DFT results

## IrCl adsorbate on the IrAl(110) slab with mixed Al–Ir termination and a pre-existing I adlayer of 3.9 atoms/nm², 1.02 nm² cell
RPBE//rev-vdW-DF2 results
remark: the same calculation in rev-vdW-DF2 missed its lab check on clean surfaces
formation energy (against Ir(s), HCl(g) and H2(g)): 0.96 eV
change in adsorption energy from the clean surface (positive if weaker): 0.75 eV

## Zr(C2H5)Br3/D0_23-ZrAl3(110) (Al-terminated)
rev-vdW-DF2 results
remark: this method missed its lab check
formation energy (against Zr(s), HBr(g), CH4(g) and H2(g)): -5.24 eV

## CH2OH adsorbate on Ir(111) with a preadsorbed Me-amd density of 2.5 nm⁻², 1.61 nm² cell, Me-amd: N,N'-dimethylacetamidinate
RPBE//rev-vdW-DF2 results
remark: the same calculation in rev-vdW-DF2 missed its lab check on clean surfaces
formation energy (against CH4(g), H2O(g) and H2(g)): 1.89 eV

## incoming H atom adsorbed on Ru(0001) with 4.9 C2H5 per nm² already on the surface, 1.02 nm² cell
RPBE//rev-vdW-DF2 results
remark: the same calculation in rev-vdW-DF2 missed its lab check on clean surfaces; the layer has a lower arrangement that the search missed; the search may have missed a lower arrangement of the layer
formation energy (against H2(g)): -0.37 eV
change in adsorption energy from the clean surface (positive if weaker): 0.10 eV

## Cu(CH3C(O)CHC(CH2)O) adsorbed on Al/Cu-terminated θ-CuAl2(101)
r2SCAN+rVV10//rev-vdW-DF2 results
remark: the same calculation in rev-vdW-DF2 missed its lab check; some starts fell apart, so it may be short-lived
formation energy (against Cu(s), CH4(g), H2O(g) and H2(g)): 4.76 eV

## H interstitial in amorphous In-W-O (In:W = 14:1), mean over sites, Fermi level at the conduction band minimum, against ½H2
HISS results
remark: a learned potential made the glass; not checked against measurements; single trapped electrons weren't searched, and may be lower in hybrids
formation energy (charge +1): -0.72 eV
formation energy (charge -1, counting only the hydride at -1): 0.89 eV

## CF3C(O)CHC(CF)O adsorbed on Al/Cu-terminated η2-CuAl(001) (axes b < c < a)
r2SCAN+rVV10//rev-vdW-DF2 results
remark: the same calculation in rev-vdW-DF2 missed its lab check
formation energy (against H2O(g), CH4(g), HF(g) and H2(g)): 7.70 eV

## near-interfacial O vacancy in the Al2O3/InP(001) heterostructure (In-terminated substrate), 4.6 Å into the amorphous Al2O3 from interface 1, the upper cation-terminated (001) face of InP against Al2O3, at a site bonded to 3 Al, Fermi level at the VBM of InP, against O2 molecules
HISS results
remark: one site in one model; not checked against measurements
formation energy (charge 0): 6.77 eV

## F interstitial in 3:1:2 (In:Ga:Zn) amorphous In-Ga-Zn oxide, at a site where it rests at charge -1 as a fluoride ion, with F bonded to In at 2.18 Å, Ga at 2.32 Å, In at 2.34 Å, Zn at 2.50 Å, Fermi level at the conduction band minimum, against ½F2
HISS results
remark: a learned potential made the glass; not checked against measurements; one site in one model
formation energy (charge -1): -3.52 eV

## a Si vacancy near the interface of SiO2 on 4H-SiC(1-100), 0.2 Å into the 4H-SiC from interface 2, at a site bonded to 3 C + 1 O, Fermi level at the VBM of 4H-SiC, against Si
HSE06 hybrid DFT results
remark: one site in one model; a broken-symmetry spin state; not checked against measurements
formation energy (charge -1): 10.45 eV

## near-interface O vacancy at the nitrided SiO2/Si(001) interface, 4.0 Å into the amorphous SiO2 from interface 1, at a site bonded to 2 Si, Fermi level at the VBM of Si, against O2 molecules
HSE06 hybrid DFT results
remark: one site in one model; not checked against measurements
formation energy (charge +2): 7.01 eV
formation energy (charge +1): 7.21 eV
formation energy (charge 0): 5.52 eV

## OH adsorbed on Mo(110) precovered with 1.1 PhMe per nm², 1.75 nm² cell
RPBE//rev-vdW-DF2 results
remark: the same calculation in rev-vdW-DF2 missed its lab check on clean surfaces
formation energy (against H2O(g) and H2(g)): -0.82 eV

## Si vacancy defect near the (001) Si/Si4O5N2 interface, 1.0 Å into the Si from interface 1, at a site bonded to 1 O + 3 Si, Fermi level at the VBM of Si, against Si
HISS results
remark: one site in one model; its rebonding leaves an atom further out short of a bond; not checked against measurements
formation energy (charge +2): 3.01 eV

## interstitial O defect in the near-interface region of an amorphous Al2O3/bixbyite In2O3(001) stack, 2.7 Å into the amorphous Al2O3 from interface 2, bonded to 1 Al + 1 In + 1 O at charge +2, bonded to 2 Al + 2 In at charge -2, Fermi level at the VBM of bixbyite In2O3, against O2 molecules
HSE06 hybrid DFT results
remark: one site in one model; the defect moves or rebonds away from this site; not converged with the cell's size; its depth differs with its charge; not checked against measurements
formation energy (charge -1): 3.50 eV

## atomic H adsorbed on Si-terminated Mo3Si(110) precovered with 8.9 C per nm², 1.35 nm² cell
optB88-vdW//rev-vdW-DF2 results
remark: the same calculation in rev-vdW-DF2 missed its lab check on clean surfaces; the surface itself rearranges; may include a further rebuilding of the surface
formation energy (against H2(g)): -0.63 eV
change in adsorption energy from the clean surface (positive if weaker): -0.61 eV

## AlH(CH3) adsorbed at Al/Ni-terminated NiAl(110) with 1.2 nm⁻² of pre-adsorbed iPr-dad, 1.64 nm² cell, iPr-dad: 1,4-diisopropyl-1,4-diazabutadiene
RPBE//rev-vdW-DF2 results
remark: the same calculation in rev-vdW-DF2 missed its lab check on clean surfaces
formation energy (against Al(s) and CH4(g)): 0.23 eV